DFT results

tetragonal MgH₂ (110)/tetragonal BaSe₃ (100) junction
functional: r²SCAN+rVV10
W_sep: 0.588 J/m²
shortest nearest-neighbor distance across the interface: 1.51 Å
interface dipole: -0.417 eV

hexagonal La (0001)/hexagonal NdGa₂ (0001) junction
functional: r²SCAN+rVV10
W_sep: 2.71 J/m²
shortest nearest-neighbor distance across the interface: 3.04 Å
ΔΦ (La relative to NdGa₂): -0.994 eV

I41/amd Sn(110) on Fm-3m HgPo(110)
functional: r²SCAN+rVV10
W_sep: 1.07 J/m²
shortest nearest-neighbor distance across the interface: 2.80 Å
ΔΦ (Sn relative to HgPo): -0.281 eV

trigonal Sm₂O₂S (0001)/hexagonal ZnO (0001)A junction
functional: r²SCAN+rVV10
W_sep: 1.87 J/m²
shortest nearest-neighbor distance across the interface: 1.99 Å
interface dipole: 0.975 eV

P-3m1 CaZn2P2(0001) on P63/mmc MoTe2(0001)
functional: r²SCAN+rVV10
W_sep: 0.370 J/m²
shortest nearest-neighbor distance across the interface: 3.25 Å
interface dipole: 0.358 eV

pyrochlore La₂Zr₂O₇ (110)/zinc-blende ZnTe (110) junction
functional: r²SCAN+rVV10
W_sep: 0.436 J/m²
shortest nearest-neighbor distance across the interface: 1.93 Å
interface dipole: -1.06 eV

Im-3m Nb(110) on I41/amd Mg2NF(001), fit 4
functional: r²SCAN+rVV10
remark: this method failed a lab check: work of separation
W_sep: 1.37 J/m²

CsCl-type HoHg (100)/spinel Co₃O₄ (100) junction
functional: r²SCAN+rVV10
remark: this method failed a lab check: work of separation
W_sep: 5.83 J/m²